Computed values

With r2SCAN, we obtain for the Co$_2$Ga$_2$Y(100) surface (I4/mmm) (6.0-Å-thick slab) a near-Fermi-level density of states (DOS, window half-width ≈ 0.2 eV) of 0.952 states/eV per atom. Calculations on Fe$_4$Ni$_5$ (I4/mmm) with EAM (force field) (remark: without LO-TO splitting) yield a highest phonon wavenumber at q = 0 (without LO–TO splitting) of 405 cm-1. With AM05, we obtain for the (11-20) surface of LiSrP (P63/mmc) (4.3 Å film) (remark: doubtful: it includes the strain energy of another functional's geometry) a surface energy per unit area of 0.8 J/m^2. Calculations on Ba$_2$Cu$_2$Sc$_2$Se$_5$Te (Amm2) with r2SCAN yield a directionally averaged hole effective mass (harmonic mean) of 0.443 m₀ and a ΔE$_{mix}$ vs. Cmcm BaScCuTe$_3$ and Cmcm BaScCuSe$_3$ of 21.02 meV/atom. With HSE06, we obtain for P substituting for Se (next to 3 Pb and 3 Sn) in Pb2SnS2Se (P1) (1 in 6) (remark: doubtful: it includes the strain energy of another functional's geometry) a substitution energy of 1.5 eV. Calculations on the CuHfS$_3$Tl(110) surface (Cmcm) (3.5-Å-thick slab) with r2SCAN yield a theoretical bandgap energy of 0.4 eV. With r2SCAN, we obtain for a thin (10$\bar{1}$0)-oriented layer of In$_2$MgSc$_3$ (~9 Å thick ({211} of the parent cubic lattice), outermost In replaced by Pb) a workfunction of 3.5 eV. Calculations on Cu$_3$LiTe$_4$Zr (P$\bar{4}$3m) with r2SCAN yield a theoretical bandgap energy of 1.6 eV. Calculations on selenium incorporated on the arsenic sublattice ($\mathrm{Se_{As}}$) (site 2 of 2) in As$_2$In$_7$Sb$_5$ (P1) (site fraction 1/4) with r2SCAN (remark: doubtful) yield a substitution energy of -0.1 eV. Calculations on B$_2$F$_2$O$_3$Pb (P31m) with r2SCAN+rVV10 yield a cell length a of 4.511 Å and a unit-cell parameter c of 4.626 Å. Calculations on the HInKSb(11$\bar{2}$0) surface (R3m) (13.6-Å-thick slab) with HISS yield a theoretical E$_g$ (direct) of 1.985 eV. With r2SCAN, we obtain for a neutral nitrogen-site vacancy ($\mathrm{V_{N}}$) in B$_2$GaInN$_4$ (I$\bar{4}$2m) (calculated in a cell of 32 atoms) a max. displacement of host atoms of 0.454 Å. Calculations on lithium incorporated on the indium sublattice ($\mathrm{Li_{In}}$) in corundum-type diindium trioxide (doped with 3.57% lithium) with r2SCAN yield a theoretical largest gap near E$_F$ of 1.756 eV and a theoretical E$_{LUMO}$ − E$_{HOMO}$ of 0.000 eV. In experiments on undoped In2O3 (corundum (α), R-3c), the optical gap is 3.7 eV. Calculations on Hf substituting for Nb in NbS (P-3m1) (1 in 18) with LDA (remark: doubtful: it includes the strain energy of another functional's geometry) yield a substitution energy of -0.9 eV. Calculations on tin incorporated on the magnesium sublattice ($\mathrm{Sn_{Mg}}$) (next to 6 Mg and 8 Sc) in AlMg$_5$Sc$_6$ (Cmmm) (site fraction 1/15) with HSE06 yield a substitution energy of -1.7 eV. Calculations on a neutral iridium-site vacancy ($\mathrm{V_{Ir}}$) (site 1 of 2) in Ir$_3$Mn (I4/mmm) (calculated in a cell of 32 atoms) with r2SCAN yield a mean outward relaxation of the nearest neighbours around the defect of -0.016 Å and a max. displacement of host atoms of 0.090 Å.